Computed values

Formula & System & Functional & Remark & Infrared intensity I_⊥ (per cell, field perpendicular to the surface plane) [km/mol] \\
\hline
low-cristobalite SiO2(101) (single-silanol coverage: 4.9 nm⁻²) & band of the bend of CH bonded to two C and Ru (mixed with the C-C stretch of CH bonded to two C and Ru; the highest in wavenumber of 6 such; 2 modes per cell) at the reacting site before the step O-Ru(C5H5)(CO)2* + H2O → O-Ru(OH)(CO)2* + CpH (earlier: RuCpEt(CO)2 binds at O-H and loses Et as C2H6), slab model with a cell area of 1.6 nm² & DFT-PBEsol & not checked against measurements & 7.0 \\